Simulation summary

## Au3 Bi2 Ge1 (space group Imm2, no. 44)
r²SCAN results
DOS at the Fermi level: 0.38 per eV per atom

## intermetallic Ca2CuSn (space group P4/mmm, no. 123)
r²SCAN results
DOS at the Fermi level: 0.44 per eV per atom